BiPb₂I (space group #141), no spin | r2SCAN+rVV10 | mass density: 8.42 g/cc | atomization energy per atom: 2.74 eV per atom | N(EF): 0.061 per eV per atom
LiGeClF₂ (space group #11) | HSE06 hybrid DFT | calculated lowest direct bandgap: 5.71 eV
CuTaN₂ (copper tantalum nitride) (space group #11) | DFT (PBEsol) | static dielectric constant: 43.8
GaGe₃Si₆ (space group #119), no spin | r2SCAN meta-GGA | formation enthalpy: 0.04 eV per atom
B2 nickel monoaluminide (space group #221) | phonons alone in r2SCAN, at 300 K | electron λ_mfp (300 K, r2SCAN): 18.9 nm
NbTiCCl₂ (space group #156), wavelength: 633, thickness: 10 | DFT (PBEsol) | C*: 6 | flat-surface absorptance averaged over the solar spectrum: 55 % | light transmittance τv for a 10-nm-thick layer: 52 % | spectral width of the hyperbolic region: 1.13 eV
KLiMoO₄ (potassium lithium molybdate) (space group #9) | r2SCAN meta-GGA | calculated lowest direct bandgap: 4.98 eV
Li₃BN₂ (lithium boronitride) (space group #15) | r2SCAN+rVV10 | calculated energy band gap: 3.69 eV
Pb₃TlS₄ (space group #221) | r2SCAN meta-GGA | net spin moment: 0.00 μB per atom
KBeAs (space group P4/nmm) | HSE06 hybrid DFT | atomic volume: 21.5 Å^3/atom
LiCs₂PS₄ (space group #15) | DD-r2SCANH with spin-orbit coupling | calculated energy band gap: 5.27 eV
Zr₄BSe₃ (space group #194) | r2SCAN meta-GGA | calculated energy band gap: 0.00 eV